compound & symmetry & method & B_0 [GPa] \\
\hline
TiRhGe & Pnma, #62 & r2SCAN & 183 \\
AlReO4 & P2/c & r2SCAN & 260 \\